(1 0 0)-oriented CuNiCoMo surface (space group I4̄m2), 5.4 Å slab
functional: AM05
work function: 4.26 eV

MoTaSe₄ (space group Cm), sheet, thickness of 2 layers
functional: PBE+D3(BJ)
work function: 5.41 eV

(1 0 0)-oriented FeB-type titanium monosilicide surface, 9.7 Å slab
functional: r²SCAN
work function: 2.91 eV

(1 0 0)-oriented Al₂Mg surface (space group Cmcm), 4.2 Å slab
functional: DFT-LDA
work function: 3.62 eV

(1 0 0)-oriented NiPtSi₂ surface (space group Pmn2₁), 5.3 Å slab
functional: DFT-LDA
work function: 4.81 eV

Pt₃HfS₃Te₅, sheet
functional: GGA-PBE
remark: doubtful
work function: 4.24 eV

(1 0 0)-oriented Mo₃W₂ surface (space group C2/m), 19.4 Å slab
functional: DFT-LDA
work function: 4.42 eV

(1 1 0)-oriented PaSO surface (space group F4̄3m), 6.3 Å slab
functional: GGA-PBEsol
remark: doubtful: the cells may differ in a second way, such as a distortion that only some of them made, so their differences needn't come from the stated change
work function: 3.05 eV